DFT results

Compound, Space group, System, Functional, Remark, Result
MnFe2Co3, P4/mmm, -, r2SCAN, -, bulk modulus B 206 GPa
4H-silicon carbide, -, chromium replacing silicon, "the study of a defect (r2SCAN, against HSE06's band edges)", -, "formation energy of the defect with the Fermi level at mid-gap, under growth conditions that favour it 1.84 eV; E_form (lowest-energy defect site, midgap E_F, growth conditions favouring the defect) 1.81 eV"
L21 Ni2NbSn(221), -, nonmagnetic calculation, r2SCAN, -, surface energy γ 1.6 J m⁻²
cubic Co2TaGa(110), Fm-3m, -, r2SCAN, "on (110), next to Ta", dissociation barrier of adsorbed H2 (r2SCAN) 0.02 eV; DFT-r2SCAN transition-state energy for bond cleavage in H2 -0.43 eV
Zr2Si, I4/mcm, -, r2SCAN, -, elongation of the Wulff polyhedron 1; flatness of the crystal's equilibrium form 1.06; area-averaged γ of the equilibrium crystal shape (ECS) 2.10 J m⁻²; formation energy of a 5 nm nanoparticle -0.509 eV per atom; equilibrium crystal shape (ECS) sphericity Ψ 0.96
tetragonal Be8Cd7PbSn16P32, P-4, -, r2SCANh, -, atomic volume 23 Å³ per atom
tetragonal Ba3Ta2O7, I4/mmm, -, HSE06, -, E_form -2.9 eV per atom
Nb3Zn3N, Fd-3m, (100) surface, r2SCAN, -, E_vac − E_F 3.4 eV
orthorhombic bismuth metasilicate (Bi2SiO5), Cmc21, (310) facet, r2SCAN+rVV10, -, surface energy γ 0.9 J m⁻²
FeSn2, I4/mcm, -, r2SCAN, -, crystal density 8.45 g cm⁻³; E_hull (compound itself excluded from the hull) 124 meV atom⁻¹; cohesive energy of the solid 3.60 eV per atom; density of states at the Fermi energy 0.18 per eV per atom
tetragonal CuAu8(110), I4/mmm, -, r2SCAN, -, E_vac − E_F 5.0 eV
cubic Hg3ZnS4(100), P-43m, -, r2SCAN+rVV10, -, electron affinity (semilocal DFT) 5.24 eV; ionisation potential from a semi-local functional 5.64 eV
cubic Cd3BeTe4, P-43m, -, G0W0 from r2SCAN (with r2SCAN's spin-orbit coupling added), -, calculated lowest direct energy gap at the G0W0 level including spin–orbit interaction 2.13 eV; calculated G0W0+SOC direct–fundamental gap difference 0.00 eV
cubic Ta3In(100), Fm-3m, -, r2SCAN, -, surface energy γ 2.2 J m⁻²
orthorhombic TaPd2Cu(001), Pmmn, -, "PET-MAD, on structures that it relaxed and DFT didn't", "on (001), with the saddle 0.01 eV below the gas", activation energy for dissociative chemisorption of H2O(g) (ML potential energies and geometries) 0.00 eV
monoclinic LiBa3N(100), C2/m, -, RPBE, -, N adsorption energy (RPBE) -0.62 eV